r²SCAN gives USi3 (uranium trisilicide) in Pm-3m an incompressibility of 122 GPa. r2SCAN+rVV10 gives NiIn8As7S32 in C2 an incompressibility of 24 GPa. r²SCAN gives Zr2N in Pmmn an incompressibility of 156 GPa. r²SCAN predicts that Sc2WO6 in Pbcn has an incompressibility of 188 GPa. r2SCAN+rVV10 gives Ta4Pd3Te16 in C2/m an incompressibility of 37 GPa. r²SCAN predicts that Zr2TiN2 in Immm has an incompressibility of 195 GPa. r²SCAN predicts that CrAl7 in Fm-3m has an incompressibility of 96 GPa. r²SCAN gives Ti8N5 in C2/m an incompressibility of 205 GPa.